Pt2Re2Ta5 (space group I4/mmm, no. 139) was studied in DFT-r2SCAN, where its net spin moment equals 0.00 Bohr magnetons per atom. Co2HfSi2 (space group P4/nmm, no. 129) was studied in DFT-r2SCAN, where its net spin moment equals 0.00 Bohr magnetons per atom. Within r²SCAN+U, V2O5 (space group P-4m2, no. 115) is found to have a net spin moment of 0.00 Bohr magnetons per atom. hexagonal TiZnO3 was studied in r²SCAN+U+rVV10, where its net spin moment equals 0.00 Bohr magnetons per atom. Within DFT-r2SCAN, HfV2O7 (space group P63/mmc) is found to have a net spin moment of 0.00 Bohr magnetons per atom. dolomite-type SrSnB2O6 was studied in r²SCAN+rVV10, where its net spin moment equals 0.00 Bohr magnetons per atom. W3SeS5 (space group Cmc21, no. 36) was studied in r²SCAN+rVV10, where its net spin moment equals 0.00 Bohr magnetons per atom. Within r²SCAN+rVV10, PbSr3Se4 (space group Pm-3m, no. 221) is found to have a net spin moment of 0.00 Bohr magnetons per atom. Within r²SCAN+U, V4Mn3Ni3O16 (space group C2, no. 5) (remark: the magnetic order is undecided) is found to have a net spin moment of 0.42 Bohr magnetons per atom. CaIn(OH)S2 (space group R-3m) was studied in HSE06+D3, where its net spin moment equals 0.00 Bohr magnetons per atom. Within DFT-r2SCAN, Cu2SrSiS4 (space group I-42m, no. 121) is found to have a net spin moment of 0.00 Bohr magnetons per atom. Within r²SCAN+rVV10, AsS7 (space group P1, no. 1) is found to have a net spin moment of 0.00 Bohr magnetons per atom. Within r²SCAN+rVV10, Cd2Sr3As2S2 (space group R-3m, no. 166) is found to have a net spin moment of 0.00 Bohr magnetons per atom. Within DFT-HSE06, ReW7Ba16O39N (space group Cm, no. 8) is found to have a net spin moment of 0.00 Bohr magnetons per atom. Within r²SCANh, RuTiGa14Bi8O36 (space group P2, no. 3) is found to have a net spin moment of 0.00 Bohr magnetons per atom. Within r²SCAN+rVV10, NbCrCoNiO6 (space group R-3, no. 148) is found to have a net spin moment of 0.00 Bohr magnetons per atom. X2-Y2SiO5 (space group C2/c, no. 15) was studied in DFT-HSE06, where its net spin moment equals 0.00 Bohr magnetons per atom. Ga6Sb4O15 (space group P63mc, no. 186) was studied in DFT-r2SCAN, where its net spin moment equals 0.00 Bohr magnetons per atom. Within DFT-HSE06, double perovskite BiYBa2O6 (space group Fm-3m, no. 225) is found to have a net spin moment of 0.00 Bohr magnetons per atom. Within DFT-r2SCAN, sulvanite-type VCu3Te4 is found to have a net spin moment of 0.00 Bohr magnetons per atom. Within DFT-PBEsol, Pb3PdNi (space group Pnma, no. 62) is found to have a net spin moment of 0.00 Bohr magnetons per atom. Within r²SCANh, Al8Bi23TlO48 (space group P1, no. 1) is found to have a net spin moment of 0.00 Bohr magnetons per atom. Mn4MgN5 (space group R-3m, no. 166) was studied in DFT-r2SCAN, where its net spin moment equals 0.00 Bohr magnetons per atom. Within r²SCAN+rVV10, Mg2BaLi2Si2 (space group R-3m, no. 166) is found to have a net spin moment of 0.00 Bohr magnetons per atom.